formula	case	theory	remark	result
a-SiO2 slab with 4.1 surface OH per nm²	reaction O-H* + Ru(PhEt)(Et-chd) → O-Ru(PhEt)(Et-chd·H)* (Ru(PhEt)(Et-chd) = (1-ethyl-1,4-cyclohexadiene)(ethylbenzene)ruthenium), 1.45 nm² supercell, gas pressure 10 Pa	transition-state theory on rev-vdW-DF2//r²SCAN+rVV10	this method missed its lab check on sticking probabilities; a higher saddle may lie on the way; a lower path may exist; an approximate top, which may be no true saddle; one patch of a glass that a learned potential made; the adsorbed and transition states count from slightly different forms of the surface; the slab has a lower form	activation energy for reaction out of the adsorbed state from the Arrhenius equation at 250 °C 0.50 eV; log10 of the first-order rate constant for reaction of the adsorbed species, in s⁻¹, at 250 °C 7.8; log10(r_fwd / s⁻¹) per site at 250 °C, reverse reaction neglected 2.7
W(110) (clean surface)	reaction Ta(NtBu)(NMe2)3 → C10H26N4Ta* + H* (by C-H scission; Ta(NtBu)(NMe2)3 = (tert-butylimido)tris(dimethylamido)tantalum) at a full inhibitor layer of (dimethylamino)trimethylsilane (bound by SiMe3(NMe2) → SiC5H14N* + ½ H2; 2.0 per nm²), 1.48 nm² supercell, gas pressure 10 Pa	transition-state theory on optB88-vdW//r²SCAN+rVV10	not checked against measurements; the inhibitors move aside, over an unknown barrier; with estimated vibrations	activation energy for reaction out of the adsorbed state from the Arrhenius equation at 250 °C 1.35 eV; log10 of the first-order rate constant for reaction of the adsorbed species, in s⁻¹, at 250 °C -3.8; log10 of the reverse rate constant in s⁻¹ at 250 °C 2.6; log10 of the reaction probability per surface collision at 250 °C -15.3
a-Si3N4 with 4.3 NH2/nm² and 4.3 NH/nm²	reaction N-H* + Hf(MeCp)2Me(OMe) → N-Hf(MeCp)2Me* + MeOH (Hf(MeCp)2Me(OMe) = methoxo(methyl)bis(methylcyclopentadienyl)hafnium), 1.16 nm² supercell, gas pressure 10 Pa	transition-state theory on HSE06-D3(BJ)//r²SCAN+rVV10	r2SCAN+rVV10 missed its lab check on sticking probabilities; its edge-sharing tetrahedra may be unusually reactive; one patch of a glass that a learned potential made; the slab has a lower form	activation energy for reaction out of the adsorbed state from the Arrhenius equation at 250 °C 0.89 eV; log10 of the first-order rate constant for reaction of the adsorbed species, in s⁻¹, at 250 °C 2.2; log10 of the reverse rate constant in s⁻¹ at 250 °C 9.5; log10 of the reaction probability per surface collision at 250 °C -7.0
amorphous HfO2 with 6.7 OH per nm²	reaction C2H5O* + H2 → EtOH + H* at a full inhibitor layer of ethanol (bound by EtOH + OH* → C2H5O* + H2O; 5.9 per nm²), 1.19 nm² cell, gas at 10 Pa	transition-state theory on HSE06-D3(BJ)//r²SCAN+rVV10	r2SCAN+rVV10 missed its lab check on layers' densities and losses; one patch of a glass that a learned potential made; the reference surface relaxed to a lower form	activation energy for reaction out of the adsorbed state from the Arrhenius equation at 250 °C 1.14 eV; log10 of the first-order rate constant for reaction of the adsorbed species, in s⁻¹, at 250 °C 0.7; log10 of the reverse rate constant in s⁻¹ at 250 °C 11.9; Arrhenius activation energy for product desorption into the gas phase at 250 °C 0.53 eV; decadic logarithm of the rate constant for release of the gaseous product from the surface in s⁻¹ at 250 °C 12.2; log10 of the reaction probability per surface collision at 250 °C -13.2